DFT results

r2SCAN + Landauer transport predicts that the asymmetric 26.5° grain boundary (7 -12 4)/(-13 -6 2) (Σ19) in fcc Cu (remark: this method missed its lab check; may depend on the cell's size; may not be converged) has a Sharvin-corrected specific resistance of 0.186 fΩ m², a mean reflection coefficient for electrons arriving from the (7 -12 4) grain of 17.3 %, a mean reflection coefficient for electrons arriving from the (-13 -6 2) grain of 17.9 % and a Landauer–Büttiker conductance per unit area of 0.9453 ×10¹⁵ S/m².